Calculated properties

We ran vdW-DF-cx on the (101) surface plane of dinickel boride in No. 140 (t$_{film}$ = 8.0 Å) (remark: doubtful: it includes the strain energy of another functional's geometry) and found that its surface energy is 2.80 J/m².

We ran DFT (PBEsol) on the (010) surface plane of ordered Sb$_2$Se$_{1.5}$Te$_{1.5}$ in No. 12 (t$_{film}$ = 4.1 Å) and found that its surface energy is 0.25 J/m².

We ran rev-vdW-DF2 on an ultrathin sheet of CrNbSe$_4$ in No. 31 (2-layer) and found that its mean distance to the nearest neighbour is 2.513 Å, its height between the outermost atoms is 9.542 Å and its mean spacing of the layers is 6.259 Å.

When ScAlN2 in P3m1 is calculated with PET-MAD-S 1.6 (machine-learned potential), the energy of formation is -1.69 eV per atom.

We ran hybrid DFT (HSE06) on an ultrathin sheet of AgP$_2$BiS$_6$ (remark: doubtful) and found that its ionization potential is 6.98 eV.

When Mg$_3$Zn$_3$S$_2$Se$_3$Te in No. 6 is calculated with DFT (r2SCAN), the energy of formation is -1.11 eV per atom.

When NaBiZr2O6 in C2/m is calculated with MACE-MPA-0 (machine-learned potential), the energy of formation is -2.61 eV per atom.

When the (100) surface plane of PdNiGe$_2$ in No. 31 (t$_{film}$ = 3.5 Å) is calculated with DFT (PBEsol), the mean distance to the nearest neighbour is 2.441 Å, the distance between the film's outermost nuclei is 2.691 Å and the shortest distance between two atoms is 2.441 Å.